First-principles data

PBEsol predicts that Sc2SiGeO7 (Cm) has an orientationally averaged electronic relative permittivity ε_r,∞ of 3.735 and a polarization-averaged long-wavelength refractive index of 1.933. r²SCAN+D3(BJ) gives W2TiS5Te (Cm) (remark: doubtful: the gap is so narrow that the bands may be inverted) an effective mass of electrons of 1.43 m_0. PBEsol predicts that MnGa4 (Im-3m) (biaxially strained by +1% in the (111) plane) has a V/N of 17.0 Å³ per atom. optPBE-vdW predicts that CoPt2Ni (C2/m) has a D(E) averaged from about 0.4 eV below to about 0.4 eV above E_F of 1.385 states/eV per atom, an electron spin polarization in an energy window around E_F of -58.33 % and a maximum spin magnetic moment on a single atom of 1.921 Bohr magnetons. r2SCAN predicts that RbMg4P2As (P4/mmm) has a minimum optical phonon frequency ω_min at the Γ point (imaginary modes negative) of 34.68 cm^-1. PBEsol gives V3Cu4 (P6/mmm) a V/N of 12.4 Å³ per atom. HISS+SOC predicts that Hf2GaN (R3m) (at a pressure of 10 GPa) has a V/N of 14.6 Å³ per atom. rev-vdW-DF2 predicts that hcp elemental ruthenium (remark: without LO-TO splitting) has a highest Γ-point phonon frequency of 261 cm^-1.